Simulation summary

a shorted capacitor of wurtzite Al0.67Sc0.33N (0001) between Mo(110) electrodes, 8 cation planes thick, ordered alloy with zigzag chains of the rarer cation, bcc Mo strained to fit the film, abrupt single-domain model, with Al in place of all the outermost cations at its top interface, polarized toward the top interface, at the interface that the polarization points toward | r2SCAN+rVV10 (remark: not checked against measurements) | N(film)–Mo(electrode) contacts per unit interface area 1.2 per nm² | d$_{min}$(N_film–Mo_electrode) 2.62 Å | mean contact distance between the film's nitrogen and the electrode's molybdenum atoms 2.62 Å | Al(film)–Mo(electrode) contacts per unit interface area 24.1 per nm² | d$_{min}$(Al_film–Mo_electrode) 2.69 Å | mean contact distance between the film's aluminum and the electrode's molybdenum atoms 2.93 Å